Computed values

Compound, Symmetry, System, Method, Work function [eV]
Zr2Ta3Ir, P63/mmc, "(10-10) surface, 9.5 Å film", hybrid DFT (HSE06), 3.87
(0 0 1) tetragonal PtAu8 surface, "I4/mmm, #139", 8.1 Å thick film, DFT (r2SCAN), 5.13